crystal  symmetry  system  theory  remark  result
AgRu₃Si₄Yb₂  C222  -  optB88-vdW  doubtful: it includes the strain energy of another functional's geometry  formation energy per atom -0.62 eV per atom
Cr₃IrZr₂  R3̄m  -  DFT-r2SCAN  -  volume per atom 15.3 Å³ per atom
sinoite (N₂OSi₂)  -  -0.5% uniaxial strain along [001]  PET-OMat-S (machine-learned potential)  -  ΔE vs. the undeformed cell 0.294 meV atom⁻¹; uniaxial stress (+ tensile, − compressive) -1.545 GPa
C₂Lu₄SbSn  P6̄m2  on the lattice of Sc4SnC2Sb  DFT-PBEsol  without LO-TO splitting  highest Γ-point phonon frequency 572 cm^-1
MgSn₅  P6̄m2  -  mBEEF  -  density of states within about 0.2 eV of the Fermi energy 0.490 states/eV per atom
Au₂BaP₄  Fddd  -  DFT-HSE06  -  maximum distance from Au to its first-shell neighbors 2.363 Å
Cl₂FRb  P4/mmm  -0.5% uniaxial strain along [100]  B3LYP  -  minimum optical phonon frequency ω_min at the Γ point (imaginary modes negative) 57.73 cm^-1
AlGeRu₄Zn₂  P4/mmm  -  DFT-PBEsol  -  stiffness matrix element C33 312.4 GPa; stiffness matrix element C44 135.5 GPa; isotropic Poisson ratio (VRH) 0.302; longitudinal sound speed in the polycrystalline material 6.009 km s⁻¹; transverse wave speed cT in a polycrystalline solid 3.198 km s⁻¹; Debye characteristic temperature from elastic data 450.1 K
BaGe₂RhSn  I4mm  -  MACE-MPA-0 (machine-learned potential)  -  GH 30.31 GPa; Young's modulus (Voigt–Reuss–Hill average) 79.59 GPa; stiffness matrix element C11 112.6 GPa; stiffness matrix element C12 45.13 GPa; stiffness matrix element C13 52.77 GPa; stiffness matrix element C33 111.8 GPa
RuRhNiAl3  P4mm  -  SevenNet-l3i5 (machine-learned potential)  -  stiffness matrix element C44 54.62 GPa; isotropic Poisson ratio (VRH) 0.372; longitudinal sound speed in the polycrystalline material 6.137 km s⁻¹; transverse wave speed cT in a polycrystalline solid 2.766 km s⁻¹; Debye characteristic temperature from elastic data 393.0 K
NiPt2Rh  P4/mmm  -  DFT-r2SCAN  -  volume per atom 13.9 Å³ per atom
Al₇Pt  Fm3̄m  -  DFT (LDA)  doubtful  density of states within about 0.2 eV of the Fermi energy 0.418 states/eV per atom
AgCuGeS₂Te  Cm  -1.5% biaxial strain in the (010) plane  r2SCANh  -  computed Eg^dir 1.134 eV; ΔE vs. the undeformed cell 3.542 meV atom⁻¹; mean in-plane stress (negative in compression) -1.698 GPa
NbO₄Ti  I4̄m2  -  DFT-PBEsol  doubtful: it relaxed to a cell whose proportions differ from the given one's by over 8%  magnetization M 0.09 μB per atom
HPSr  R3m  -  DFT-PBEsol  without LO-TO splitting  highest Γ-point phonon frequency 2095 cm^-1
Cs₂F₅Zn  P4/mmm  -1% biaxial strain in the (001) plane  MS-PBEl  doubtful: the average over energy may be far from the value at the Fermi level itself, and can even change the other way  density of states within about 0.2 eV of the Fermi energy 0.882 states/eV per atom